Calculated properties

Task: estimate the r2SCAN molecular dynamics result for the recoil ejection of HCl from the surface of α-quartz SiO2(0001) with 9.7 nm⁻² of geminal silanols and 4.2 nm⁻² of added HCl (0.381 eV recoil of HCl as a whole along the outward surface normal, no covalent bonds to the surface, H 0.93 Å below the highest atom, 1.44 nm² cell, 0 K, single trajectory) (remark: may be off, as the trajectory didn't conserve energy well).
Answer: vertical displacement of HCl at 314.8 fs 3.51 Å and vertical displacement of HCl at 383.8 fs 4 Å